Compound, Space group, System, Method, Remark, Result
Mn6FeInO2, "Fm-3m, cubic", "-3.6% biaxial strain in the (001) plane, other dimensions held", r²SCAN, doubtful, spin polarization ratio near the Fermi energy -21.61 %; total energy per atom referenced to zero strain 19.63 meV per atom
VCo4Ge6, "I-42m, tetragonal", -, PBEsol, -, spin polarization ratio near the Fermi energy 35.92 %; largest single-site spin moment (m_max) 2.134 μ_B
TiMnFe2, "P4/mmm, tetragonal", -, PBEsol, doubtful, spin polarization ratio near the Fermi energy 63.00 %
Y2Ni3MnGe4, "P-4m2, tetragonal", -, r²SCAN, doubtful, spin polarization ratio near the Fermi energy 1.49 %
LaCo2, "Fd-3m, cubic", spins ferromagnetic, OFR2, doubtful, spin polarization ratio near the Fermi energy -30.21 %
Ni2Cu4Al, "R3m, rhombohedral", -1.6% biaxial strain in the (0001) plane, HSE06, doubtful, spin polarization ratio near the Fermi energy -13.02 %
UPt4Sn, "F-43m, cubic", -, PBEsol, -, spin polarization ratio near the Fermi energy 81.13 %; Voigt–Reuss–Hill shear modulus 71.59 GPa; Young's modulus E in the Hill approximation 192.0 GPa; c11 267.7 GPa; c12 168.0 GPa; c44 91.23 GPa
AgNi3In, "P-1, triclinic", -, r²SCAN, -, spin polarization ratio near the Fermi energy -37.59 %; largest single-site spin moment (m_max) 0.490 μ_B
FeIn4, "Im-3m, cubic", -, HSEsol, -, spin polarization ratio near the Fermi energy -15.17 %; largest single-site spin moment (m_max) 2.986 μ_B
Hf3FeIr2, "P4/mmm, tetragonal", -2.4% biaxial strain in the (001) plane, PBEsol, -, spin polarization ratio near the Fermi energy 8.94 %; largest single-site spin moment (m_max) 0.937 μ_B; total energy per atom referenced to zero strain 7.938 meV per atom; average in-plane stress (tensile positive) 1.346 GPa
CeZnIn, "P63/mmc, hexagonal", +0.75% biaxial strain in the (11-20) plane, PBEsol, -, spin polarization ratio near the Fermi energy 57.27 %; largest single-site spin moment (m_max) 0.679 μ_B; total energy per atom referenced to zero strain 0.945 meV per atom; average in-plane stress (tensile positive) 0.829 GPa
WTi3O8, "Immm, orthorhombic", +2.4% biaxial strain in the (001) plane, PBEsol, -, spin polarization ratio near the Fermi energy 19.76 %; largest single-site spin moment (m_max) 0.444 μ_B
Fe2Rh3Pt2Ni, "Pmm2, orthorhombic", -, r²SCAN, -, spin polarization ratio near the Fermi energy -20.45 %; largest single-site spin moment (m_max) 3.233 μ_B
Co3PO7, "R3m, rhombohedral", -, r²SCAN, not the ground state, spin polarization ratio near the Fermi energy -10.95 %; largest single-site spin moment (m_max) 2.804 μ_B
Fe3Ni7, "C2/m, monoclinic", "+4.5% biaxial strain in the (001) plane, other dimensions held", PBEsol, -, spin polarization ratio near the Fermi energy -63.50 %; largest single-site spin moment (m_max) 2.957 μ_B; total energy per atom referenced to zero strain 60.08 meV per atom; average in-plane stress (tensile positive) 17.83 GPa
Rb2CuNiCl6, P-3m1, -1% biaxial strain in the (0001) plane, MGGAC, -, spin polarization ratio near the Fermi energy -100 %; largest single-site spin moment (m_max) 1.649 μ_B
Co5Pd2Ni, "R3m, rhombohedral", -, WC, -, spin polarization ratio near the Fermi energy -68.22 %; largest single-site spin moment (m_max) 1.803 μ_B
Fe6Sc2N, "P4/mmm, tetragonal", on the lattice of Fe6Ga2N, PBEsol, -, "spin polarization ratio near the Fermi energy -29.90 %; largest single-site spin moment (m_max) 2.052 μ_B; E_MCA (positive: easy axis, negative: easy plane) 0.011 meV per atom; E_MCA/V (easy axis positive) 0.171 MJ/m³; orbital magnetic moment of the most magnetic element 0.048 μ_B"
Ti3MnFe2, "P4/mmm, tetragonal", -, TM, -, spin polarization ratio near the Fermi energy -45.38 %
ReCo3, "P63/mmc, hexagonal", -, PBEsol, -, spin polarization ratio near the Fermi energy -0.88 %; Voigt–Reuss–Hill shear modulus 150.2 GPa; Young's modulus E in the Hill approximation 388.9 GPa; c11 560.8 GPa; c12 221.9 GPa; c13 189.1 GPa
Cu6Fe2ZrS8, "P-4m2, tetragonal", -, BEEF-vdW, not the ground state, spin polarization ratio near the Fermi energy 30.97 %; largest single-site spin moment (m_max) 2.799 μ_B
MnFe8Pt2Pd, "Amm2, orthorhombic", -, r²SCAN, not the ground state, spin polarization ratio near the Fermi energy -64.63 %; largest single-site spin moment (m_max) 3.856 μ_B
TmMn2Sn2, I4/mmm, -, PBEsol, -, spin polarization ratio near the Fermi energy -83.83 %; largest single-site spin moment (m_max) 2.499 μ_B
CaMn7O12, "Im-3, cubic", -, PBEsol, not the ground state; doubtful, spin polarization ratio near the Fermi energy -3.30 %